Calculated properties

When the gas-phase ligand metathesis Pt(acac)2 + SiCl₄ → Pt(acac)Cl + SiCl₃OC(CH₃)(CHC(CH₃)(O)) (acac: acetylacetonate) is calculated with ωB97X-D3(BJ), the internuclear separation of the reacting Pt–O bond in the first reactant is 1.99 Å, the MBO of the reacting Pt–O bond in reactant 1 is 1.21, the Pt Hirshfeld charge (first reactant) is 0.34 e, the internuclear distance of the reacting Si–Cl bond in the second reactant is 2.02 Å, the Mayer bond order of the reacting Si-Cl bond in the second reactant is 1.25 and the Hirshfeld partial charge on the Si atom of the second reactant is 0.34 e.